Computed values

* orthorhombic intermetallic Ca<sub>3</sub>RhZn (Pmmn, No. 59): r²SCAN real part ε<sub>1</sub> of the complex permittivity for 633 nm light -4.8, imaginary part of the dielectric function at 633 nm 11
* tetragonal intermetallic ScTi<sub>2</sub>Al<sub>2</sub> (P4/mbm, No. 127): r²SCAN average Bader volume of Sc 13.6 Å^3, average Bader volume of Ti 15.3 Å^3, average Bader volume of Al 23.6 Å^3
* tetragonal intermetallic SrCa<sub>2</sub>Zn<sub>3</sub> (P4/mmm, No. 123): r²SCAN lightness in the CIE L*a*b* color space 80, color coordinate a* 1, colour coordinate b* 0.00, chroma in the CIE L*a*b* colour space 1
* tetragonal intermetallic Hf<sub>5</sub>Co<sub>2</sub>Ir (I4/mcm, No. 140): r²SCAN lightness in the CIE L*a*b* color space 79, color coordinate a* -1, colour coordinate b* 2, chroma in the CIE L*a*b* colour space 2
* monoclinic sodium molybdenum fluoride (NaMoF<sub>6</sub>) (C2/m, No. 12): HSE06 maximum absolute local magnetic moment on Mo (atomic-sphere integration) 0.53 μ_B
* hexagonal Hf<sub>4</sub>GeC<sub>2</sub>P (P-6m2, No. 187): r²SCAN density of states at the Fermi level with spin-orbit coupling 0.29 per eV per atom
* orthorhombic BaSrY<sub>4</sub>Cu<sub>2</sub>O<sub>10</sub> (Pmc2<sub>1</sub>, No. 26): r²SCAN E<sub>hull</sub> 21 meV atom⁻¹, cohesive energy 6.12 eV atom⁻¹, ρ 5.95 g/cm^3
* orthorhombic SrCmVO<sub>4</sub> (Aem2, No. 39): r²SCAN+U average Bader volume of Sr 15.8 Å^3, average Bader volume of Cm 17.5 Å^3, average Bader volume of V 7.5 Å^3, average Bader volume of O 13.0 Å^3